rev-vdW-DF2 predicts that the O_Si defect 4.2 Å beneath the Si-terminated MnP-type RhSi(011) surface (indexed with b < a < c, O off-site after relaxation) has a perpendicular height of oxygen measured from the outermost atoms of the clean surface of -4.13 angstrom, a Δr(O) relative to the lattice site of 1.00 angstrom, an O–Si nearest-neighbour distance of 1.82 angstrom, an O–Rh nearest-neighbour distance of 2.17 angstrom, a Bader charge on O of -1.37 e and a maximum displacement of the host atoms of 0.30 angstrom.